Computed values

Calculations on an ordered monolayer of the phosphonic acid C6H2F5O3P (R-PO(OH)2 → RPO3H* + ½ H2, R = pentafluorophenyl) on clean Ir(111) (2-molecule cell, 3.14 molecules/nm²) with rev-vdW-DF2 (remark: not checked against measurements; a thicker slab probably binds a little more strongly) yield a reaction energy per molecule (from the uncoated surface and the gas, negative if favourable) of -1.60 eV and a reaction energy per area (from the uncoated surface and the gas, negative if favourable) of -5.0 eV/nm².